Calculated properties

## Ir3Pt2B (R3m)
DFT-LDA results
1/α at 30.4 nm (TDDFT): 11.4 nm
1/α at 58.4 nm (TDDFT): 3.8 nm
R(30.4 nm) from TDDFT: 2.84 %
R(58.4 nm) from TDDFT: 31.6 %